Task: estimate the RPBE result for interstitial He in Ni in Fm-3m (in the lowest form on its migration path).
Answer: local moment on the solute 0.0 μB and change in the total moment from the defect -0.5 μB